DFT results

| crystal | system | method | r_min(Na–C), charge state q = -1 [angstrom] | Δr(Na) from the lattice site, q = -1 [angstrom] | r_min(Na–C), charge state q = -3 [angstrom] | Δr(Na) from the lattice site, q = -3 [angstrom] |
|---|---|---|---|---|---|---|
| 4H-silicon carbide | Na atom occupying a Si lattice site (NaSi), substitutional site 2a, coordination number 4 with C ligands, mean bond length at the site 1.88 Å | DFT-r2SCAN | 2.18 | 0.09 | 2.19 | 0.04 |